DFT results

According to RPBE + harmonic transition-state theory on rescaled r2SCAN geometries and vibrations, I interstitial migration in Ir (space group Fm-3m) (via kick-out of Ir by I, p(I2) = 1 bar, assuming the dilute limit and no compound formation) (remark: not checked against measurements; the small cell strains the interstitial, raising its energy; the small cell strains the saddle, raising its energy) has a log10 permeability in atoms/(m·s) at 100 °C of -169.0, a log10 permeability in atoms/(m·s) at 400 °C of -85.9 and a log10 permeability in atoms/(m·s) at 800 °C of -47.3.

At the r2SCAN + harmonic transition-state theory level, Nᵢ migration in palladium (space group Fm3̄m, cubic) (NH₃/H₂ atmosphere at 1 bar per gas, treated as a dilute solid solution with no compound precipitation) (remark: this method missed its lab check on diffusivities; run without spin, though r2SCAN would give the crystal moments) shows a log10 permeability in atoms/(m·s) at 100 °C of -15.7, a log10 permeability in atoms/(m·s) at 400 °C of 2.0 and a log10 permeability in atoms/(m·s) at 800 °C of 10.4.

According to r2SCAN+rVV10 + harmonic transition-state theory on rescaled r2SCAN geometries and vibrations, Fᵢ migration in titanium trialuminide (space group I4/mmm, tetragonal) (along the fastest axis, parallel to the (001) plane, HF and H₂ partial pressures of 1 bar each, dilute-solution approximation, compound formation neglected) (remark: not checked against measurements) has a log10 permeability in atoms/(m·s) at 100 °C of -1.7, a log10 permeability in atoms/(m·s) at 400 °C of 6.8 and a log10 permeability in atoms/(m·s) at 800 °C of 10.9.

At the PBEsol + harmonic transition-state theory on rescaled r2SCAN geometries and vibrations level, Cᵢ migration in trinickel aluminide (space group Pm3̄m, cubic) (CH₄/H₂ atmosphere at 1 bar per gas, treated as a dilute solid solution with no compound precipitation) (remark: not checked against measurements; run without spin, though r2SCAN would give the crystal moments; beyond the dilute limit, so only a formal value) shows a log10 permeability in atoms/(m·s) at 100 °C of -16.7, a log10 permeability in atoms/(m·s) at 400 °C of 3.3 and a log10 permeability in atoms/(m·s) at 800 °C of 12.8.

According to PBEsol + harmonic transition-state theory on rescaled r2SCAN geometries and vibrations, Oᵢ migration in tungsten carbide (space group P6̄m2, hexagonal) (parallel to [001], where diffusion is fastest, H₂O and H₂ partial pressures of 1 bar each, dilute-solution approximation, ignoring compound formation) (remark: not checked against measurements; a lower path may have been missed) has a log10 permeability in atoms/(m·s) at 100 °C of -78.6, a log10 permeability in atoms/(m·s) at 400 °C of -34.3 and a log10 permeability in atoms/(m·s) at 800 °C of -13.7.

According to RPBE + harmonic transition-state theory on rescaled r2SCAN geometries and vibrations, Oᵢ migration in ruthenium monosilicide (space group Pm3̄m, cubic) (at 1 bar O₂, assuming a dilute solution and no compound formation) (remark: not checked against measurements; reaching this path from the most stable site may cost more) has a log10 permeability in atoms/(m·s) at 100 °C of -15.6, a log10 permeability in atoms/(m·s) at 400 °C of -0.7 and a log10 permeability in atoms/(m·s) at 800 °C of 6.3.

At the RPBE + harmonic transition-state theory on rescaled r2SCAN geometries and vibrations level, H migration by the interstitial mechanism in NiSi (space group Pnma) (no tunneling, in the fastest direction, along [010], under 1 bar of H2, as if the solution stayed dilute and no compound formed) (remark: not checked against measurements) shows a log10 permeability in atoms/(m·s) at 100 °C of 0.2, a log10 permeability in atoms/(m·s) at 400 °C of 8.7 and a log10 permeability in atoms/(m·s) at 800 °C of 12.7.

According to RPBE + harmonic transition-state theory on rescaled r2SCAN geometries and vibrations, Nᵢ migration in ruthenium aluminide (space group Pm3̄m, cubic) (NH₃/H₂ atmosphere at 1 bar per gas, treated as a dilute solid solution with no compound precipitation) (remark: not checked against measurements) has a log10 permeability in atoms/(m·s) at 100 °C of -19.6, a log10 permeability in atoms/(m·s) at 400 °C of -0.2 and a log10 permeability in atoms/(m·s) at 800 °C of 9.0.

According to r2SCAN+rVV10 + harmonic transition-state theory on rescaled r2SCAN geometries and vibrations, H migration by the interstitial mechanism in W (space group Im-3m) (no tunneling, under 1 bar of H2, as if the solution stayed dilute and no compound formed) (remark: the same calculation in r2SCAN missed its lab check on activation energies) has a log10 permeability in atoms/(m·s) at 100 °C of 3.0, a log10 permeability in atoms/(m·s) at 400 °C of 10.2 and a log10 permeability in atoms/(m·s) at 800 °C of 13.6.

At the r2SCAN+rVV10 + harmonic transition-state theory on rescaled r2SCAN geometries and vibrations level, Hᵢ migration in copper (space group Fm3̄m, cubic) (H₂ pressure of 1 bar, dilute-solution approximation, neglecting tunneling and compound formation) (remark: the same calculation in r2SCAN missed its lab check on activation energies) shows a log10 permeability in atoms/(m·s) at 100 °C of 8.1, a log10 permeability in atoms/(m·s) at 400 °C of 13.2 and a log10 permeability in atoms/(m·s) at 800 °C of 15.5.

At the r2SCAN + harmonic transition-state theory level, Cl migration by the interstitial mechanism in Rh (space group Fm-3m) (under 1 bar of Cl2, as if the solution stayed dilute and no compound formed) (remark: not checked against measurements; the small cell strains the interstitial, raising its energy; the small cell strains the saddle, raising its energy) shows a log10 permeability in atoms/(m·s) at 100 °C of -72.0, a log10 permeability in atoms/(m·s) at 400 °C of -32.1 and a log10 permeability in atoms/(m·s) at 800 °C of -13.6.

According to PBEsol + harmonic transition-state theory on rescaled r2SCAN geometries and vibrations, P migration by the interstitial mechanism in Al3Sc (space group Pm-3m) (under 1 bar of P2, as if the solution stayed dilute and no compound formed) (remark: not checked against measurements) has a log10 permeability in atoms/(m·s) at 100 °C of -15.2, a log10 permeability in atoms/(m·s) at 400 °C of -0.5 and a log10 permeability in atoms/(m·s) at 800 °C of 6.4.